First-principles data

AlAuCa (space group P4/nmm), In_Al center, sublattice concentration 1/8; r²SCAN; lattice parameter a 4.345 Å; unit-cell edge length c 7.135 Å; average bond length at the dopant site (4 nearest neighbors) 2.747 Å; relative variation of the volume per atom 1.627 %
Ca3Ag2 (space group P4/mbm), (100) surface, 16.0 Å film; r²SCAN (remark: doubtful); N(E) within ~0.2 eV of E_F 0.665 states/eV per atom
Ca8Ga2Si (space group C2/m), (100) surface, 8.5 Å film; BEEF-vdW; E_vac − E_F 2.88 eV
Ge2STe (space group P21/m), (010) surface, 10.0 Å film; r²SCAN; ionization energy 5.04 eV